r²SCAN+rVV10 predicts that the (100) EuSbO4 surface (P21/c, #14) has an ionization potential (IP) of 5.18 eV.
DFT-r2SCAN predicts that the (11-20) surface of Bi3InO6 (bismuth indium oxide) (R-3, #148) has an ionization potential (IP) of 4.87 eV.